With r2SCAN+U, we obtain for HgMnAs4O12 in P-31m a net spin moment of 0.00 μB/atom. Calculations on HfRuTe₄ in Pnma with r2SCAN+rVV10 yield a net spin moment of 0.00 μB/atom. With r2SCAN+rVV10, we obtain for rubidium sesquioxide in P1 (remark: the magnetic order is undecided) a net spin moment of 0.10 μB/atom. Calculations on Cu₂HgSnTe₄ in Cmcm with r2SCAN+rVV10 yield a net spin moment of 0.00 μB/atom. With r2SCAN+rVV10, we obtain for Zr₂S in P4/nmm (remark: the magnetic order is undecided) a net spin moment of 0.00 μB/atom. With r2SCAN, we obtain for wurtzite-stannite Cu₂HgSiS₄ a net spin moment of 0.00 μB/atom. Calculations on DyPaO₄ in R-3m with r2SCAN (remark: 4f moments left out) yield a net spin moment of 0.00 μB/atom. With r2SCAN, we obtain for IrCuGa₃ in P3m1 a net spin moment of 0.00 μB/atom. Calculations on TbMg in Pm-3m with r2SCAN (remark: 4f moments left out) yield a net spin moment of 0.00 μB/atom. With r2SCAN+rVV10, we obtain for Li₂TlMgSbSe₄ in P3m1 a net spin moment of 0.00 μB/atom. Calculations on tin niobate in R3 with r2SCAN yield a net spin moment of 0.00 μB/atom. With r2SCAN, we obtain for Na₅SrGeSb₅(PO₄)₁₂ in P2/m a net spin moment of 0.00 μB/atom.